First-principles data

compound, space group, theory, remark, heat of formation [eV atom⁻¹], measured
CdSnAs2, #40, HSE06 hybrid DFT, doubtful: it includes the strain energy of another functional's geometry, -0.16, CdSnAs2 (I-42d): formation enthalpy = -60.7 kJ/mol
NbSiC2, R3m, rSCAN, -, 0.03, -
KIn2TiCl6, #146, DFT (PBEsol), -, -1.36, -
U2N2Te, P-3m1, DFT (PBEsol), -, -1.26, -
CsBe4As3, P4/mmm, MACE-MPA-0 (machine-learned potential), -, -0.22, -
TaNbO4, #31, MACE-MPA-0 (machine-learned potential), -, -2.69, -
ZnSc2SnN4, #6, PET-OMAD-S (machine-learned potential), -, -0.90, -
VGaSe2, #166, HSE06 hybrid DFT, doubtful: it includes the strain energy of another functional's geometry, -0.48, -